Simulation summary

* Nb2TiSnS8 in P-1: HSE06+D3(BJ) (remark: doubtful: the cell and its end members may not have kept one structure) ΔE_mix vs. C2/m NbSnS₄ and C2/m NbTiS₄ 43.65 meV per atom